Calculated properties

r2SCAN on r2SCAN+rVV10 geometries run on clean (110)-oriented GaAs surface, C atom (bonded to 3 H and N; one of 6 alike) of intact adsorbed ZrCp(NMe2)3, coverage 0.74 × 10¹⁴ cm⁻² finished: Q_Bader of C (ground state) = 0.38 e, Bader charge on C in the core-hole state, including the charge of the hole = -0.74 e, Bader electron gain ΔN of the adsorbate in response to core ionization (overestimates the transferred charge) = 0.13, difference between the highest and lowest initial-state C 1s shifts of like atoms = 0.45 eV
a mean-field microkinetic model on RPBE//rev-vdW-DF2 (worse than guessing on published processes) run on NiAl growth by thermal ALD on aluminum-terminated NiAl(100) from NiCl₂, then the aluminum precursor Al(N(CH₃)₂)3 and finally H₂, doses: 10 Pa for 2 s then 100 Pa for 10 s then 100 Pa for 10 s, with 5 s purges (remark: this model missed its lab check; growth may be false or begin too cold, as the functionals may put it too far downhill; growth from the precursor alone may be false; saturation is unsure, as dense layers rebuild the surface; the cycles deposit an excess of the co-reactant's metal, off the film's composition, with solid C favoured; the amount may depend on the film's assumed reach) finished: net Al gain per ALD cycle at a substrate temperature of 400 °C = 120 atoms/nm², net Ni gain per ALD cycle at a substrate temperature of 400 °C = 28 atoms/nm²
HSE06 run on hexagonal La2O3 (space group P-3m1), Sn on La's site, charge -2, spin 1/2, about C1 symmetry, nucleus: O with 4 La at 2.34 to 2.58 Å, 3.46 Å from the atom with the most spin (remark: this charge is never the stable one) finished: smallest-magnitude principal value of the ¹⁷O hyperfine tensor = -6.76 MHz, principal component of A(¹⁷O) with the second-largest magnitude = -6.95 MHz, largest-magnitude principal value of the ¹⁷O hyperfine tensor = -20.0 MHz, core-polarisation term of the isotropic ¹⁷O HFCC = 3.36 MHz
DD-r2SCAN run on α-quartz O₂Si (space group P3₂21), Ge–Sn defect pair (Ge_Si–Sn_Si), N↑ − N↓ equivalent to 1 μB at q = -1 and 0 μB at q = -2 (remark: the same atoms are lower as another defect) finished: mass-weighted displacement ΔQ between charge states -1 and -2 = 3.99 amu^½ Å, ΔR_max between charge states -1 and -2 = 0.35 Å